DFT results

According to r2SCAN+rVV10, triclinic C₁₆H₁₄N₄NiO₆S₄ in No. 2 has a nickel 3d occupation number per atom of 8.7, an occupied Ni 3d band centre relative to the VBM of -1.10 eV, a carbon 2p occupation number per atom of 2.4, an occupied C 2p band centre relative to the VBM of -6.05 eV, an oxygen 2p occupation number per atom of 4.5 and an occupied O 2p band centre relative to the VBM of -4.91 eV.